[r2SCAN+rVV10] AlCdAgTe3 (space group C222_1): magnetic moment = 0.0 μB per atom
[r2SCAN meta-GGA] CuDy3O (space group Cmcm) (remark: 4f moments left out): magnetic moment = 0.0 μB per atom
[r2SCAN+U] α-nickel(II) molybdate (remark: the magnetic order is undecided): magnetic moment = 0.3 μB per atom
[rev-vdW-DF2] CuBaSi (space group P2_13): magnetic moment = 0.0 μB per atom